K3NpO4(OH)2 (Pccn, No. 56); harmonic phonons in HSE06 (as a correction to r2SCAN's); average Np force constant calculated with the HSE06 hybrid functional: 977 N/m; 1D u_rms (Np, 298 K, HSE06): 0.095 Å